Simulation summary

Compound	Space group	Case	Theory	Density of states within about 0.2 eV of the Fermi energy [states/eV per atom]
Al3Ir (010)	Pnma	11.5 Å film	sX-LDA	0.339
HfZr2	P6/mmm	(11-20) surface, 9.9 Å film	LDA (VWN)	1.393